{"formula": "zinc-blende GaAs", "sg": "F4̄3m", "case": "substitutional Ti impurity at the Ga site, charge 0, spin 1/2, about D2d symmetry, nucleus: Ga with 4 As at 2.45 to 2.46 Å, 4.01 Å from the atom with the most spin, mean of 4 alike", "xc": "r²SCAN on HSE06 geometries", "remark": "the isotropic part lacks core polarization; in a test radical the isotropic part was over 25% off the all-electron value", "A_iso(⁶⁹Ga) [MHz]": 1.52, "⁶⁹Ga anisotropic hyperfine parameter b (A∥ = a + 2b) [MHz]": -0.82}